DFT (PBEsol) predicts that AlRu₂P in Cmcm, #63 (remark: without LO-TO splitting) has a highest Γ-point phonon frequency of 476 1/cm.
DFT (PBEsol) predicts that the (110) surface of Hf5MnFe4 in P4/mmm (6.6 Å film) has a net magnetic moment μ of 0.39 μB/atom.
SOGGA gives a neutral Ge interstitial in GeAl2O4 in Ama2 (42-atom cell) a calculated widest band gap in the vicinity of the Fermi level of 1.412 eV and a calculated energy of the lowest unoccupied state relative to the highest occupied state of 1.412 eV.
r2SCAN+SOC predicts that Au₂LaGe₂ in P4/nmm, #129 has a near-Fermi-level density of states (DOS, window half-width ≈ 0.4 eV) of 0.332 states/eV per atom.
r2SCAN meta-GGA predicts that Ga replacing Ti (Ga_Ti) in tetragonal zinc orthotitanate (substituted fraction x = 1/4) (remark: doubtful: the moment doesn't fit the electron count, so bands are partly filled on this k-mesh) has a net μ_spin per cell of 0.556 Bohr magnetons and a maximum local spin moment of 0.130 Bohr magnetons.
DFT-LDA predicts that the GaPtS (001) surface in P2₁, #4 (slab thickness = 8.4 Å) (remark: doubtful: it includes the strain energy of another functional's geometry) has a surface energy γ of 0.84 J/m2.
HSE06 hybrid DFT gives a (100) film of PtTe5 (about 10 Å thick) a near-Fermi-level density of states (DOS, window half-width ≈ 0.2 eV) of 0.521 states/eV per atom.
HSE06 hybrid DFT gives the (010) surface of MnFeGe in Pmmn (5.7 Å film) a net magnetic moment μ of 2.36 μB/atom.
r2SCAN meta-GGA gives the CuPd₆Ba₂P (112̄0) surface in R3̄m, #166 (slab thickness = 13.6 Å) a near-Fermi-level density of states (DOS, window half-width ≈ 0.2 eV) of 0.363 states/eV per atom.
HSE06 hybrid DFT gives the (10-10) surface of Ti3Ir2NiGa3 in P-62m (18.4 Å film) (remark: doubtful: it includes the strain energy of another functional's geometry) a surface energy γ of 2.65 J/m2.
HSE06 hybrid DFT gives La₆C₂N in C2/m, #12 (remark: doubtful: it includes the strain energy of another functional's geometry) a ΔEf of -0.42 eV/atom.
DFT-LDA predicts that InAl6Sb7 in R3m has a calculated widest band gap in the vicinity of the Fermi level of 0.768 eV and a calculated energy of the lowest unoccupied state relative to the highest occupied state of 0.768 eV.